orthorhombic Ni5LaP3 [Cmcm] by r2SCAN meta-GGA => mass per unit volume 7.25 g/cc, energy relative to the most stable decomposition products -66 meV per atom, cohesion energy 5.01 eV atom⁻¹, total density of states (TDOS) at EF 0.64 per eV per atom
trigonal Ni2Sr3H9 [P-3m1] by r2SCAN meta-GGA => mass per unit volume 4.27 g/cc, energy relative to the most stable decomposition products 9 meV per atom, cohesion energy 3.06 eV atom⁻¹, total density of states (TDOS) at EF 0.09 per eV per atom
rhombohedral BiAlCdTe [R3m] by r2SCAN+rVV10 => mass per unit volume 5.98 g/cc, energy relative to the most stable decomposition products 12 meV per atom, cohesion energy 2.78 eV atom⁻¹
rock-salt NaBr [Fm-3m] by r2SCAN meta-GGA => mass per unit volume 3.25 g/cc, energy relative to the most stable decomposition products -449 meV per atom, cohesion energy 3.01 eV atom⁻¹ [experiment: density 3.203 g/cm³ (rock salt, 298 K, X-ray density), cohesive energy 581 kJ/mol (heats of formation)]
rhombohedral Ti5Si2C3 [R-3m] by r2SCAN meta-GGA => mass per unit volume 4.46 g/cc, energy relative to the most stable decomposition products 13 meV per atom, cohesion energy 6.46 eV atom⁻¹, total density of states (TDOS) at EF 0.28 per eV per atom
epsilon-Hf3N2 by r2SCAN meta-GGA => mass per unit volume 13.50 g/cc, energy relative to the most stable decomposition products -28 meV per atom, cohesion energy 7.34 eV atom⁻¹, total density of states (TDOS) at EF 0.25 per eV per atom
monoclinic Na2K4TeO6 [P21/c] by r2SCAN meta-GGA => mass per unit volume 3.54 g/cc, energy relative to the most stable decomposition products -27 meV per atom, cohesion energy 3.51 eV atom⁻¹
tetragonal CoMgGe [P4/nmm] by r2SCAN+rVV10 => mass per unit volume 5.74 g/cc, energy relative to the most stable decomposition products 2 meV per atom, cohesion energy 3.84 eV atom⁻¹, total density of states (TDOS) at EF 0.41 per eV per atom
trigonal Cu2ScAs2 [P-3m1] by r2SCAN meta-GGA => mass per unit volume 6.25 g/cc, energy relative to the most stable decomposition products 10 meV per atom, cohesion energy 4.14 eV atom⁻¹, total density of states (TDOS) at EF 0.40 per eV per atom
cubic PaKO3 [Pm-3m] by r2SCAN meta-GGA => mass per unit volume 6.39 g/cc, energy relative to the most stable decomposition products -63 meV per atom, cohesion energy 6.52 eV atom⁻¹
tetragonal CdNaAs [P4/nmm] by r2SCAN meta-GGA => mass per unit volume 4.94 g/cc, energy relative to the most stable decomposition products 24 meV per atom, cohesion energy 2.16 eV atom⁻¹
rhombohedral Au3Cs3As2 [R-3m] by r2SCAN meta-GGA => mass per unit volume 6.99 g/cc, energy relative to the most stable decomposition products -57 meV per atom, cohesion energy 2.87 eV atom⁻¹
BiMn2O2(AsO4) [Pnma] by r2SCAN+U => mass per unit volume 5.82 g/cc, energy relative to the most stable decomposition products 4 meV per atom
tetragonal NbAu2CuTe4 [P-42m] by r2SCAN+rVV10 => mass per unit volume 7.76 g/cc, energy relative to the most stable decomposition products -7 meV per atom, cohesion energy 3.85 eV atom⁻¹
tetragonal PtFe4 [I4/m] by r2SCAN meta-GGA => mass per unit volume 11.02 g/cc, energy relative to the most stable decomposition products 5 meV per atom, cohesion energy 5.03 eV atom⁻¹, total density of states (TDOS) at EF 0.53 per eV per atom
rhombohedral CrMn2SbO6 [R3] by r2SCAN+U => mass per unit volume 5.55 g/cc, energy relative to the most stable decomposition products -2 meV per atom